Computed values

According to r²SCAN, an O atom (bonded to 2 In and 1 Ga; 3.90 Å from the defect) at an O vacancy (charge 0; the missing O was bonded to 2 In, 1 Ga and 1 Zn; nearest metals Zn at 1.8 Å, In at 1.9 Å, In at 2.7 Å, Ga at 3.3 Å and Ga at 3.5 Å) in a-InGaZnO₄ obtained at a quenching rate of 270 K ps⁻¹ (remark: not checked against measurements; a learned potential made the glass; includes a lasting rearrangement of the glass; with the core hole its sign may differ) has an initial-state contribution to the O 1s binding energy shift from the average over O atoms in the defect-free film of -0.53 eV and a change in the atom's initial-state O 1s binding energy on introducing the defect of -0.16 eV.